Computed values

## Ca3LaTi4O12 (Pm), N substituting for O (site 4 of 8), 1 in 24
DFT-LDA results
electronic DOS in a window of about ±0.4 eV centered on the Fermi energy: 0.158 states/eV per atom

## Pt2AgZn2(100) surface (P4/mbm, no. 127), 7.3 Å film
SCAN+rVV10 results
remark: doubtful: the k-mesh, or the interpolation on it, may be too coarse
E_vac − EF: 4.90 eV

## MgMo2Si2 (P4/mbm, no. 127)
r2SCAN meta-GGA results
formation energy from the elements: -0.35 eV per atom

## Hf3Zr3C4N2 (P-3m1), B substituting for N, 1 in 6
r2SCAN meta-GGA results
lattice parameter a: 3.292 Å
c-axis lattice parameter: 16.12 Å
⟨dNN⟩ (dopant site, 6-fold coordination): 2.359 Å
ΔV_atom/V_atom: 0.963 %

## TiAuIn (Cmcm)
SG4 results
remark: doubtful: the average over energy may be far from the value at the Fermi level itself, and can even change the other way
electronic DOS in a window of about ±0.4 eV centered on the Fermi energy: 0.928 states/eV per atom

## Ag3Cu2Al3 (P3m1, no. 156), neutral Cu-site vacancy (V(Cu)) (next to 3 Al and 9 Cu), 32-atom cell, from the pure elements
DFT-LDA results
remark: doubtful: it includes the strain energy of another functional's geometry
formation energy E_f: 1.16 eV

## Rh4Cu (I4/m, no. 87)
MACE-MPA-0 (machine-learned potential) results
remark: without LO-TO splitting
highest phonon wavenumber at q = 0 (without LO–TO splitting): 185 cm^-1

## Rh2Ni3 (Immm), (001) surface, 6.4 Å film
r2SCAN+rVV10 results
magnetic moment per atom: 1.02 μ_B/atom

## SrMgPd2(11-20) surface (R-3m, no. 166), 4.5 Å film
vdW-DF-C09 results
E_vac − EF: 3.30 eV

## BeO (F-43m, no. 216), O-site Cl (Cl(O)), 1 in 27
DFT-LDA results
calculated largest energy gap near the Fermi level: 6.339 eV
calculated occupied-unoccupied gap: 0.000 eV
experimental value: undoped BeO (P63mc): band gap 10.6 eV

## Sc6O5 (C2/m), (010) surface, 9.4 Å film
r2SCAN meta-GGA results
⟨dNN⟩: 2.168 Å
film thickness measured between the outermost atomic centers: 8.076 Å
shortest interatomic distance: 2.071 Å

## Cs2CdGeTe4 (I-42m, no. 121)
r2SCAN meta-GGA results
hole effective mass (harmonic mean over directions): 0.575 m_0